{"compound": "AlF3(s)", "space_group": "R-3c", "system": "etch reaction AlF3(s) + H2(g) → AlHF2(g) + HF(g)", "method": "RPBE//r2SCAN+rVV10", "remark": "only r2SCAN+rVV10 has a lab check's verdict", "energy of the overall reaction per atom removed [eV]": 3.24}